Compound, Symmetry, Method, Remark, Result
(100)-oriented pyrite-type PdAs2 surface, -, r²SCAN, -, surface formation energy 0.88 J/m^2
"NbC on nitride planes Al·Al·Al·Al·Al·Al·Al·Al·Al·Al·Al·Al·Ga·Ga on GaN at −2.4% strain, In in channel plane 3", -, our DFT code (PBE), planes in order from the GaN, areal carrier density 20.7 10¹²/cm²; mean barrier height ⟨Φ_B⟩ 2.17 eV; minimum rumpling of a nitride plane 0.61 Å; depth of the two-dimensional electron system (2DES) 5.98 Å; sub-band separation 1.17 eV
(21-30)-oriented BaNbS3 surface, P63/mmc, r²SCAN, -, electron work function 3.95 eV
LiNbO3-type MgSnO3, -, r2SCAN+rVV10, -, electron density-of-states effective mass 0.32 m_0; electron effective mass in the lightest direction 0.32 m_0; m*_e along the heaviest axis 0.34 m_0; CB to CB+1 separation ΔE at the CBM k-point 3.92 eV; DOS effective mass m_d* for holes 9.28 m_0; effective hole mass m_h* along the direction of smallest mass 2.84 m_0
Ni4Tl2As3, R3m, r²SCAN, -, density 9.47 g/cm³; cohesive energy E_c 3.60 eV per atom; electronic density of states at the Fermi level N(E_F) 0.65 per eV per atom
ZrSeS, C2/m, r2SCAN+rVV10, -, "calculated smallest direct band-gap energy E_g,dir 1.08 eV"
As in Si(001) under +0.5% strain exposed to Al at Δμ_Al = −0.33 eV, -, VASP (PBE), -, specific surface energy 1.24 J/m^2; clearing chemical potential -0.349 eV; distance to the nearest phase transition 0.019 eV; segregation energy E_seg -1.12 eV
Bi2Zr2S7, R-3m, r2SCAN+rVV10, -, atomic volume 24.4 Å³/atom